DFT results

With PBEsol on HSE06 geometries, we obtain for Mn on the Ga site paired with Cd on the Ga site (MnGa–CdGa) in wurtzite gallium(III) nitride [P63mc] (charge 0, spin 3/2, about Cs symmetry, nucleus: Ga with 4 N at 1.89 to 2.01 Å, 3.24 Å from the atom with the most spin, mean of 2 alike) a ⁶⁹Ga quadrupole coupling constant of 16.6 MHz and an atomic spin population (Voronoi partitioning) of 0.013 electrons.
With r2SCAN on HSE06 geometries, we obtain for Li on the Ga site (LiGa) in monoclinic gallia (charge +1, spin 3/2, on the Ga site with 4 O at a mean 1.84 Å, about Cs symmetry, nucleus: Ga with 4 O at 1.83 to 1.86 Å, 5.33 Å from the atom with the most spin) (remark: the ground state is unsure) a ⁶⁹Ga quadrupole coupling constant of -16.5 MHz and an atomic spin population (Voronoi partitioning) of -0.004 electrons.